Calculated properties

CHCHO* on Rh(211) | r2SCAN+rVV10//rev-vdW-DF2 (remark: the same calculation in rev-vdW-DF2 missed its lab check; the slab's lower magnetic state isn't used) | E_f [CH4(g)/H2O(g)/H2(g) reference] 2.16 eV
interstitial H in amorphous In-Ga oxide (In:Ga = 1:5), mean over sites, Fermi level at the conduction band minimum, against ½H2 | DD-PBE0 (remark: a learned potential made the glass; not checked against measurements; some of its traps are shallow in r2SCAN, and may ionise in a larger cell) | formation energy at charge -1 0.05 eV
CH3CH2C(O)CCHC* on Mo(110) | rev-vdW-DF2 (remark: this method missed its lab check) | E_f [CH4(g)/H2O(g)/H2(g) reference] 3.85 eV
chlorine interstitial (Cl_i) in amorphous In-Zn oxide with In:Zn = 1:2, site-averaged, EF at the CBM, relative to ½Cl2 | HSE06 (relaxed in HSE06) (remark: a learned potential made the glass; not checked against measurements) | formation energy at charge -1 -0.58 eV
O interstitial defect in a low-density amorphous InGaZnO4 network (5.53 g cm⁻³), at a site where it rests at charge 0 as a peroxide ion, with O bonded to Zn at 2.06 Å, Ga at 2.23 Å, In at 2.43 Å, and O bonded to Zn at 2.03 Å, In at 2.19 Å, Fermi level at the conduction band minimum, against ½O2 | r²SCAN (remark: a learned potential made the glass; not checked against measurements, and a related check on crystals missed; a single hole may be bound too weakly; one site in one model) | formation energy at charge -1 -0.10 eV
Mo2N(001) slab (β phase, Mo/N termination) with Mo(NH2)Cl adsorbed | RPBE//rev-vdW-DF2 (remark: the same calculation in rev-vdW-DF2 missed its lab check; the program warned about an electronic state) | formation energy referenced to solid Mo and gas-phase HCl, NH3 and H2 -1.12 eV
one Cl atom replacing one O atom in amorphous In-Ga-Zn oxide (In:Ga:Zn atomic ratio 1:3:2), in place of an O atom that was bonded to Ga at 1.82 and 1.88 Å and Zn at 1.94 Å, Fermi level at the bottom of the conduction band, with 1/2 Cl2 and 1/2 O2 as references | DD-PBE0 (remark: a learned potential made the glass; not checked against measurements; one site in one model; the ion has left its site, so it's more like an interstitial near a neutral vacancy) | formation energy at charge -1 2.52 eV
NH2NH coadsorbed with acac on Ru(0001) (acac preadsorbed at 2.5 nm⁻²), 1.59 nm² cell, acac: acetylacetonate | r2SCAN+rVV10//rev-vdW-DF2 (remark: the same calculation in rev-vdW-DF2 missed its lab check on clean surfaces) | formation energy referenced to gas-phase NH3 and H2 0.76 eV